Compound & Case & Functional & Remark & Result \\
\hline
amorphous InGaZnO$_4$ (a-InGaZnO$_4$) & O atom (bonded to 3 In and 1 Ga; 3.75 Å from the defect) at an O vacancy (charge +2; the missing O was bonded to 2 In, 1 Ga and 1 Zn; nearest metals Ga at 2.2 Å, Zn at 2.4 Å, In at 2.4 Å, In at 3.0 Å and Zn at 3.4 Å) & r²SCAN & not checked against measurements; a learned potential made the glass; without the cell's charged background, about 0.2 eV higher per unit of positive charge; with the core hole its sign may differ & initial-state oxygen 1s core-electron binding energy minus its mean value in the film without defects -0.14 eV; O 1s binding energy shift in the initial-state approximation, relative to the same atom without the defect 0.04 eV \\
amorphous In-Ga-Zn oxide (In:Ga:Zn = 2:1:1) & O atom (bonded to 1 In, 1 Ga and 2 Zn; 2.81 Å from the defect) at an O vacancy holding one H (charge -1; as H on metal; the missing O was bonded to 1 Ga and 2 Zn; nearest metals Zn at 1.6 Å, Ga at 1.6 Å, Zn at 2.2 Å, Zn at 2.6 Å and In at 3.3 Å) & r²SCAN & not checked against measurements; a learned potential made the glass; the structure isn't a minimum in HSE06; it may ionize in a larger cell; metals trap two of the electrons, and in HSE06 such forms are almost never as stable as charge +1; without the cell's charged background, about 0.2 eV higher per unit of positive charge; with the core hole its sign may differ & initial-state oxygen 1s core-electron binding energy minus its mean value in the film without defects -0.31 eV; O 1s binding energy shift in the initial-state approximation, relative to the same atom without the defect -0.22 eV \\
amorphous In-Ga-Zn-O (In:Ga:Zn = 1:1:4) & O atom (neighbours Zn at 1.94 Å (which has 4 O), Zn at 1.96 Å (4 O), Zn at 1.97 Å (4 O), Zn at 2.05 Å (5 O)), pristine, quenched model 4 & r²SCAN & not checked against measurements; a learned potential made the glass & initial-state oxygen 1s core-electron binding energy minus its mean value in the film without defects -0.14 eV \\
amorphous In-Ga-Zn-O (In:Ga:Zn = 10:1:1) & O atom (bonded to 4 In; 3.42 Å from the defect) at interstitial H (charge -1; as H on metal; nearest metals In at 1.8 Å, In at 2.0 Å, Ga at 3.2 Å, In at 3.3 Å and Zn at 3.5 Å) & r²SCAN & not checked against measurements; a learned potential made the glass; usually not the lowest form at this charge; without the cell's charged background, about 0.2 eV higher per unit of positive charge; with the core hole its sign may differ & initial-state oxygen 1s core-electron binding energy minus its mean value in the film without defects 0.01 eV; O 1s binding energy shift in the initial-state approximation, relative to the same atom without the defect -0.11 eV \\